trigonal In3P2As in P3m1 by PET-OMAD-S (machine-learned potential) (remark: without LO-TO splitting) → highest optical phonon frequency at Γ 320 1/cm